Computed values

Task: estimate the HSE06 result for Sn replacing Mg in magnesium monoxide (charge +1, spin 1/2, about Oh symmetry, nucleus: Mg with 6 O at 2.06 to 2.11 Å, 4.25 Å from the atom with the most spin, mean of 6 alike) (remark: this charge is never the stable one).
Answer: quadrupole coupling eQVzz/h of ²⁵Mg -1.36 MHz, field-gradient asymmetry η 0.00, net spin on the atom (in its Voronoi cell) 0.009 electrons, net s spin on the atom (in its PAW sphere) 0.002 electrons, net p spin on the atom (in its PAW sphere) 0.002 electrons and net d spin on the atom (in its PAW sphere) 0.001 electrons

Q: What does PBEsol on HSE06 geometries give for Mg on Si's site next to P on C's site in 4H-SiC (P63mc) (4H polytype, charge +1, spin 1, on the quasi-cubic site of C and the quasi-cubic site of Si, about Cs symmetry, nucleus: Mg with 4 C at 2.02 to 2.44 Å and 1 P at 2.36 Å, part of the defect, 2.11 Å from the atom with the most spin)?
A: The quadrupole coupling eQVzz/h of ²⁵Mg is -10.7 MHz and the net spin on the atom (in its Voronoi cell) is 0.076 electrons.